Computed values

HSEsol run on HgPbSe2 in P3m1 finished: theoretical E_gap = 0.96 eV
DFT (PBEsol) run on tetragonal Ti₂NaCAs in P4mm, #99, -3.6% [100] uniaxial strain finished: theoretical E_gap = 0.00 eV
DFT (PBE) run on rhombohedral TaLi₇O₆ in R3, #146, +1.5% equibiaxial strain in (0001), other strain components zero finished: theoretical E_gap = 4.40 eV
PBEsol0 run on triclinic SnRb₄O₄ in P-1, #2 finished: theoretical E_gap = 4.32 eV
hybrid DFT (HSE06) run on trigonal ordered In₀.₅Al₀.₅Bi in P3m1, #156 finished: theoretical E_gap = 0.00 eV
HSE06@PBE run on LaYBr3Cl3 in P-6 finished: theoretical E_gap = 5.68 eV
DFT (PBE) run on B6N5Sb in Cm finished: theoretical E_gap = 0.00 eV
r2SCAN+SOC run on cubic SnTiSr₂O₆ in Fm-3m, #225, in the Sr₂ZrSnO₆ lattice finished: theoretical E_gap = 3.09 eV